Calculated properties

We ran GAM on AlVO4 (aluminium vanadate) in Cmcm (lattice parameters set to ScVO4 values) and found that its average electronic part of the relative permittivity is 3.903 and its orientationally averaged refractive index in the long-wavelength limit is 1.976.